PdNiGe2 (Pmn21), (100) surface, 3.6 Å film by DFT (PBE) → work function φ 4.8 eV
4H-Ag (P63/mmc), (0001)-oriented surface, film thickness 16.4 Å by DFT (r2SCAN) (remark: doubtful) → work function φ 4.4 eV [experiment: Ag (phase not stated): work function = 4.3 eV (vacuum work function)]
Nb5VN3 (Cm), (010)-oriented surface, film thickness 4.6 Å by DFT (PBE) → work function φ 3.5 eV
Ta3Ge2Si4 (C222), (001)-oriented surface, film thickness 20.0 Å by DFT-LDA → work function φ 4.5 eV